Simulation summary

compound, symmetry, theory, ΔE_f [eV/atom]
GePb3C3Sn, Pmm2, rVV10, 1.1